[optB86b-vdW] Mg4Pd3AuAl2 (C2, no. 5) (remark: doubtful: it includes the strain energy of another functional's geometry): mixing energy relative to Mg2Pd2Al and Mg2Au2Al in the Immm structure = -8.596 meV/atom